Computed values

| Compound | Symmetry | System | Functional | Remark | Formation energy [eV per atom] |
|---|---|---|---|---|---|
| Cs2HgPbS4 | C2 | - | r2SCAN | - | -0.78 |
| TiSnS2Te2 | C2 | - | PBEsol | - | -0.43 |
| palladium silicide PdSi₂ | Fm3̄m | - | RPA@r2SCAN | - | -0.10 |
| LiTlSSe | Cc | - | LDA | doubtful: it includes the strain energy of another functional's geometry | -0.66 |
| AuSn₂In intermetallic | P4/mmm | - | HSE06 | doubtful: it includes the strain energy of another functional's geometry | 0.09 |
| HfZrTa4 | F-43m | - | HSE06 | - | 0.12 |
| barium magnesium oxide Ba₃Mg₄O₇ | Immm | - | SevenNet-0 (machine-learned potential) | - | -2.20 |
| MnRh2Ti | Fm-3m | - | r2SCAN | - | -0.77 |
| Al5As3Sb2 | Imm2 | - | r2SCAN | - | -0.45 |
| ZrSeH2 | R3m | - | MACE-MPA-0 (machine-learned potential) | - | -0.81 |
| LaZrPO₆ | P312 | - | MACE-MPA-0 (machine-learned potential) | - | -2.97 |
| barium hafnium arsenide BaHfAs₂ | R3̄m | - | SCAN | doubtful: it includes the strain energy of another functional's geometry | -1.19 |
| LaWN3 | Pm | - | HSE06 | doubtful: it includes the strain energy of another functional's geometry | -1.01 |
| scandium hafnium aluminum carbide Sc₂HfAlC | P4/mmm | - | rev-vdW-DF2 | doubtful: it includes the strain energy of another functional's geometry | -0.65 |
| francium gold copper telluride FrAu₂CuTe₂ | C2/m | - | PBEsol | - | -0.27 |
| HfTi₂In intermetallic | P4/mmm | - | LDA | - | -0.20 |
| IrAg₂Cu₃ intermetallic | P2/m | - | BLYP | - | 0.16 |
| ScTiFe₄ intermetallic | F4̄3m | - | AM05 | doubtful: it includes the strain energy of another functional's geometry | -0.25 |
| sodium lead sulfide Na₂Pb₂S₃ | C2/m | - | PET-OMAD-S (machine-learned potential) | - | -0.75 |
| CaSnS2 | P4/nmm | started as P21/m | HSE06 | - | -1.30 |
| zirconium copper tin carbide Zr₄CuSnC₂ | P6̄m2 | - | r2SCAN | - | -0.70 |
| BaEu4Mg | P4/mmm | - | PBEsol | - | -0.02 |
| In₂Ga₅P₃Bi₄ | R3m | - | PBEsol | - | -0.03 |
| WMoPt2 | Pmmm | - | rev-vdW-DF2 | - | -0.24 |